Calculated properties

PBE predicts that C7Si5 (C2) (remark: doubtful: it includes the strain energy of another functional's geometry) has a formation energy from the elements of 0.31 eV per atom.
PBE predicts that rhombohedral palladium hafnium oxide PdHfO3 (R-3, No. 148) has a formation energy from the elements of -1.85 eV per atom.
r2SCAN predicts that SrTiO2 (R3m) has a formation energy from the elements of -2.43 eV per atom.
SevenNet-0 (machine-learned potential) gives a 2D form of GeGaSbTe4 a formation energy from the elements of -0.17 eV per atom.
PBE predicts that monoclinic molybdenum platinum nickel silicide Mo2PtNiSi4 (Pm, No. 6) (remark: doubtful: it includes the strain energy of another functional's geometry) has a formation energy from the elements of -0.35 eV per atom.
MACE-MPA-0 (machine-learned potential) predicts that trigonal Zn2SeO (P3m1, No. 156) has a formation energy from the elements of -0.95 eV per atom.
PET-OMat-S (machine-learned potential) gives monoclinic ordered Ni2Ge0.25Si0.75 (Pm, No. 6) a formation energy from the elements of -0.48 eV per atom.
PBE gives trigonal ordered In0.875Al0.125P0.375Sb0.625 (P3m1, No. 156) (remark: doubtful: it includes the strain energy of another functional's geometry) a formation energy from the elements of -0.12 eV per atom.
PBE gives orthorhombic vanadium molybdenum silicide VMoSi4 (Cmmm, No. 65) a formation energy from the elements of -0.45 eV per atom.
PBE gives trigonal hafnium titanium molybdenum nitride HfTiMoN3 (P3m1, No. 156) a formation energy from the elements of -1.19 eV per atom.
PBE+D3 gives AgCuIn (Cm) (remark: doubtful: it includes the strain energy of another functional's geometry) a formation energy from the elements of -0.03 eV per atom.
PBE gives rhombohedral ordered PbZr0.5Ti0.5O3 (R3m, No. 160) a formation energy from the elements of -2.42 eV per atom.